{"compound": "MgVSi2O6", "space_group": "C2/c", "method": "r²SCAN+U", "√⟨u_a²⟩ of Mg at 298 K [Å]": 0.088, "u_rms(Mg) along b at 298 K [Å]": 0.083, "rms displacement of Mg along c at 298 K [Å]": 0.074, "√⟨u_a²⟩ of V at 298 K [Å]": 0.064, "u_rms(V) along b at 298 K [Å]": 0.063, "rms displacement of V along c at 298 K [Å]": 0.063}
{"compound": "BaCuTiS3", "space_group": "Cmcm", "method": "r²SCAN", "√⟨u_a²⟩ of Ti at 298 K [Å]": 0.089, "u_rms(Ti) along b at 298 K [Å]": 0.092, "rms displacement of Ti along c at 298 K [Å]": 0.088, "√⟨u_a²⟩ of S at 298 K [Å]": 0.085, "u_rms(S) along b at 298 K [Å]": 0.087, "rms displacement of S along c at 298 K [Å]": 0.081}
{"compound": "Zn3GaB6PO12", "space_group": "R3m", "method": "r²SCAN", "rms displacement of Zn along c at 298 K [Å]": 0.072, "root mean square atomic displacement (Zn, ⊥ c, 298 K) [Å]": 0.073, "rms displacement of Ga along c at 298 K [Å]": 0.063, "root mean square atomic displacement (Ga, ⊥ c, 298 K) [Å]": 0.064, "rms displacement of B along c at 298 K [Å]": 0.060, "root mean square atomic displacement (B, ⊥ c, 298 K) [Å]": 0.061}
{"compound": "BiAlIrO6", "space_group": "P-31c", "method": "r²SCAN", "rms displacement of Bi along c at 298 K [Å]": 0.078, "root mean square atomic displacement (Bi, ⊥ c, 298 K) [Å]": 0.079, "rms displacement of Al along c at 298 K [Å]": 0.080, "root mean square atomic displacement (Al, ⊥ c, 298 K) [Å]": 0.063, "rms displacement of Ir along c at 298 K [Å]": 0.070, "root mean square atomic displacement (Ir, ⊥ c, 298 K) [Å]": 0.052}
{"compound": "Ga7BN8", "space_group": "Cm", "method": "r²SCAN", "√⟨u_a²⟩ of Ga at 298 K [Å]": 0.057, "u_rms(Ga) along b at 298 K [Å]": 0.057, "rms displacement of Ga along c at 298 K [Å]": 0.057, "√⟨u_a²⟩ of B at 298 K [Å]": 0.062, "u_rms(B) along b at 298 K [Å]": 0.069, "rms displacement of B along c at 298 K [Å]": 0.065}
{"compound": "YCuO3", "space_group": "Pbcm", "method": "r²SCAN", "√⟨u_a²⟩ of O at 298 K [Å]": 0.082, "u_rms(O) along b at 298 K [Å]": 0.078, "rms displacement of O along c at 298 K [Å]": 0.070}
{"compound": "Nb7B6C3", "space_group": "Cmmm", "method": "r²SCAN", "√⟨u_a²⟩ of Nb at 298 K [Å]": 0.048, "u_rms(Nb) along b at 298 K [Å]": 0.049, "rms displacement of Nb along c at 298 K [Å]": 0.049, "√⟨u_a²⟩ of B at 298 K [Å]": 0.057, "u_rms(B) along b at 298 K [Å]": 0.063, "rms displacement of B along c at 298 K [Å]": 0.060}
{"compound": "Li2TaO3", "space_group": "Immm", "method": "r²SCAN", "√⟨u_a²⟩ of O at 298 K [Å]": 0.070, "u_rms(O) along b at 298 K [Å]": 0.068, "rms displacement of O along c at 298 K [Å]": 0.086}
{"compound": "AgCoPO4", "space_group": "P-1", "method": "r²SCAN+U", "√⟨u_a²⟩ of P at 298 K [Å]": 0.081, "u_rms(P) along b at 298 K [Å]": 0.071, "rms displacement of P along c at 298 K [Å]": 0.074, "√⟨u_a²⟩ of O at 298 K [Å]": 0.114, "u_rms(O) along b at 298 K [Å]": 0.092, "rms displacement of O along c at 298 K [Å]": 0.099}
{"compound": "Sr2Ag(PO4)2", "space_group": "C2/m", "method": "r²SCAN", "√⟨u_a²⟩ of P at 298 K [Å]": 0.081, "u_rms(P) along b at 298 K [Å]": 0.088, "rms displacement of P along c at 298 K [Å]": 0.088, "√⟨u_a²⟩ of O at 298 K [Å]": 0.099, "u_rms(O) along b at 298 K [Å]": 0.118, "rms displacement of O along c at 298 K [Å]": 0.113}
{"compound": "LiLaO2", "space_group": "P21/c", "method": "r²SCAN", "√⟨u_a²⟩ of Li at 298 K [Å]": 0.101, "u_rms(Li) along b at 298 K [Å]": 0.094, "rms displacement of Li along c at 298 K [Å]": 0.152, "√⟨u_a²⟩ of La at 298 K [Å]": 0.070, "u_rms(La) along b at 298 K [Å]": 0.068, "rms displacement of La along c at 298 K [Å]": 0.072}
{"compound": "Li2VO(SO4)2", "space_group": "I4cm", "method": "r²SCAN+U", "rms displacement of O along c at 298 K [Å]": 0.159, "root mean square atomic displacement (O, ⊥ c, 298 K) [Å]": 0.122}